DFT results

Calculations on a Ga atom (neighbours O at 1.86, 1.87, 1.91 and 1.92 Å; nearest metal Ga at 2.78 Å; 1.9 Å from the defect) at an O vacancy (charge +1; the missing O was bonded to 3 Ga; nearest metals Ga at 1.7 Å, Ga at 1.9 Å, Ga at 2.1 Å, Ga at 3.0 Å and Ga at 3.5 Å) in amorphous Ga2O3 with LAK on r2SCAN geometries (remark: not checked against measurements; a learned potential made the glass; the isotropic part lacks core polarization; this form is never the stable one in HSE06) yield a ⁶⁹Ga isotropic HFC constant of 295 MHz, a ⁶⁹Ga principal hyperfine coupling (smallest in magnitude) of 275 MHz, a ⁶⁹Ga hyperfine principal value (intermediate in magnitude) of 277 MHz and a principal ⁶⁹Ga HFCC (largest in magnitude) of 334 MHz.
With HSE06 on r2SCAN geometries, we obtain for a Ga atom (neighbours O at 1.83, 1.84 and 1.88 Å; nearest metal Zn at 2.97 Å; 1.6 Å from the defect) with the most spin in its sphere at an O vacancy (charge +1; the missing O was bonded to 2 Ga and 1 Zn; nearest metals Ga at 1.6 Å, Zn at 1.7 Å, Ga at 2.1 Å, Zn at 3.6 Å and Zn at 3.6 Å) in amorphous InGaZnO4 quenched at 3 K/ps (remark: not checked against measurements; a learned potential made the glass; this method's Ga and In couplings were 30 to 70% too small in two measured radicals; the isotropic part lacks core polarization; this form is never the stable one in HSE06) a ⁶⁹Ga isotropic HFC constant of 1494 MHz, a ⁶⁹Ga principal hyperfine coupling (smallest in magnitude) of 1422 MHz, a ⁶⁹Ga hyperfine principal value (intermediate in magnitude) of 1425 MHz and a principal ⁶⁹Ga HFCC (largest in magnitude) of 1635 MHz.
With HSE06 on r2SCAN geometries, we obtain for a Ga atom (neighbours O at 1.89, 1.91, 1.94, 2.00 and 2.04 Å; nearest metal Zn at 2.99 Å; 4.45 Å from the defect) at an O vacancy (charge +1; the missing O was bonded to 2 Ga and 1 Zn; nearest metals Ga at 1.6 Å, Zn at 2.0 Å, Ga at 2.5 Å, Ga at 2.8 Å and Ga at 3.2 Å) in gallium zinc oxide (amorphous, 5 Ga per 1 Zn) (remark: not checked against measurements; a learned potential made the glass; this method's Ga and In couplings were 30 to 70% too small in two measured radicals; the isotropic part lacks core polarization; this form is never the stable one in HSE06) a ⁶⁹Ga isotropic HFC constant of 103 MHz, a ⁶⁹Ga principal hyperfine coupling (smallest in magnitude) of 101 MHz, a ⁶⁹Ga hyperfine principal value (intermediate in magnitude) of 101 MHz and a principal ⁶⁹Ga HFCC (largest in magnitude) of 109 MHz.